First-principles data

the reaction CH2CCH2* → CH2CCH* + H* on Al-terminated NiAl(100) was studied in RPBE//rev-vdW-DF2, where its reaction barrier measured from the adsorbed reactant equals 1.12 eV and its transition-state level on the energy profile, with the gas-phase reactant as zero equals -0.92 eV.
Within r2SCAN+rVV10//rev-vdW-DF2, *Rh(CH2CHCH2)(CO)2 → *Rh(CH2CHCH)(CO)2 + *H on CH2CHCH2*-precovered Rh(111), 2.0 CH2CHCH2* nm⁻² (1.01 nm² of surface per periodic cell) (remark: the same calculation in rev-vdW-DF2 missed its lab check on clean surfaces' barriers; the slab's lower magnetic state isn't used) is found to have a reaction barrier measured from the adsorbed reactant of 0.74 eV, a transition-state level on the energy profile, with the gas-phase reactant as zero of -2.98 eV and a transition-state energy relative to that on the clean surface, both referenced to the gas phase of 0.23 eV.
Within r2SCAN+rVV10//rev-vdW-DF2, the reaction Al(CH3)2Cl* → Al(CH3)2* + Cl* on Al-terminated RuAl(100) precovered with 1.9 dmbd per nm² (1.61 nm² cell, dmbd: 2,3-dimethylbutadiene) (remark: the same calculation in rev-vdW-DF2 missed its lab check on clean surfaces' barriers; the barrier may be too high, as the path starts above the reactants' lowest state; the saddle has no imaginary mode on a rigid slab) is found to have a reaction barrier measured from the adsorbed reactant of 0.91 eV and a transition-state level on the energy profile, with the gas-phase reactant as zero of -0.90 eV.
the reaction CH3CH(CH3)NCCH2* → CH3C(CH3)NCCH2* + H* on Ni/Si-terminated NiSi(010) (axes b < a < c) was studied in RPBE//rev-vdW-DF2, where its reaction barrier measured from the adsorbed reactant equals 1.09 eV and its transition-state level on the energy profile, with the gas-phase reactant as zero equals -0.38 eV.
the dissociation of adsorbed HCOOH into adsorbed HCOO and H on Cl-precovered Ir(111) (7.8 Cl atoms per nm²) (1.03 nm² of surface per periodic cell) was studied in r2SCAN+rVV10//rev-vdW-DF2 (remark: the same calculation in rev-vdW-DF2 missed its lab check on clean surfaces' barriers; the search may have missed a lower arrangement of the layer), where its reaction barrier measured from the adsorbed reactant equals 0.95 eV, its reverse reaction barrier with respect to separately adsorbed products equals 0.94 eV and its transition-state level on the energy profile, with the gas-phase reactant as zero equals 0.60 eV.
the reaction AlH3(N(CH3)3)* → AlH3* + N(CH3)3* on Al-terminated Al3Ta(110) precovered with 5.7 I per nm² (1.4 nm² of surface per periodic cell) was studied in optB88-vdW//rev-vdW-DF2 (remark: the same calculation in rev-vdW-DF2 missed its lab check on clean surfaces' barriers; the layer rearranges into a higher form than its reference, and a lower one may exist; an adsorbed state may be short-lived; the surface itself rearranges; only an estimate, as no saddle converged), where its reaction barrier measured from the adsorbed reactant equals 1.25 eV.
Within optB88-vdW//rev-vdW-DF2, SiClF3* → SiClF2* + F* on Co/Si-terminated CoSi2(110) (remark: the same calculation in rev-vdW-DF2 missed its lab check; DFT didn't follow the whole path) is found to have a reaction barrier measured from the adsorbed reactant of 0.92 eV and a transition-state level on the energy profile, with the gas-phase reactant as zero of 0.55 eV.
the reaction Ru(CH2CHCH2)2(cod)* → Ru(CH2CHCH2)(CH2CCH2)(cod)* + H* on Ru(0001) precovered with 7.5 O per nm² (1.59 nm² cell, cod: 1,5-cyclooctadiene) was studied in RPBE//rev-vdW-DF2 (remark: the reactant is unbound in this method, so this means little), where its reaction barrier measured from the adsorbed reactant equals 1.24 eV.
the reaction Hf(CH3)2Cp2* → Hf(cyclo[CCHCHCHCH])(CH3)2(Cp)* + H* on Hf/N-terminated HfN(100) was studied in r2SCAN+rVV10//rev-vdW-DF2 (remark: the same calculation in rev-vdW-DF2 missed its lab check; an adsorbed state has a lower form, perhaps behind a barrier; the saddle has no imaginary mode on a rigid slab), where its reaction barrier measured from the adsorbed reactant equals 0.46 eV.
the reaction Ni(Cp)* → Ni* + (Cp)* on Al-terminated Ni2Al3(10-11) was studied in RPBE//rev-vdW-DF2 (remark: a much lower path may exist), where its reaction barrier measured from the adsorbed reactant equals 1.75 eV.
Within rev-vdW-DF2, the elementary step HN(CH3)2* → N(CH3)2* + H* on the Al/Cu-terminated θ-CuAl2(101) surface (remark: this method missed its lab check) is found to have a reaction barrier measured from the adsorbed reactant of 1.06 eV and a transition-state level on the energy profile, with the gas-phase reactant as zero of -0.07 eV.
the reaction MoO2(acac)2* → MoO2(CH3C(O)CC(CH3)O)(acac)* + H* on Mo(110) precovered with 14.3 Al per nm² (1.75 nm² cell, acac: acetylacetonate) was studied in optB88-vdW//rev-vdW-DF2 (remark: the same calculation in rev-vdW-DF2 missed its lab check on clean surfaces' barriers; the barrier may be too high, as the path starts above the reactants' lowest state), where its reaction barrier measured from the adsorbed reactant equals 1.11 eV, its transition-state level on the energy profile, with the gas-phase reactant as zero equals -4.29 eV and its transition-state energy relative to that on the clean surface, both referenced to the gas phase equals 0.98 eV.